CHC/γ-TiAl(110) (Al-terminated)
functional: r²SCAN+rVV10//rev-vdW-DF2
remark: the same calculation in rev-vdW-DF2 missed its lab check; the slab's lower magnetic state isn't used
formation energy (reference species: CH4(g), H2(g)): 2.32 eV

Mo(NO)/Mo(111) adsorption system
functional: RPBE//rev-vdW-DF2
remark: the same calculation in rev-vdW-DF2 missed its lab check; some starts fell apart, so it may be short-lived
formation energy w.r.t. Mo(s) + NH3(g) + H2O(g) + H2(g): 1.60 eV